DFT results

Crystal & Symmetry & Case & Theory & Remark & Result \\
\hline
monoclinic SrZrPdTe$_3$(010) & P2$_1$/m & thickness t = 4.1 Å & LDA & doubtful: it includes the strain energy of another functional's geometry & surface energy 0.59 J/m2 \\
trigonal Co$_2$Pd$_7$Ni$_5$ & P3m1 & - & SevenNet-l3i5 (machine-learned potential) & - & bulk modulus 176 GPa \\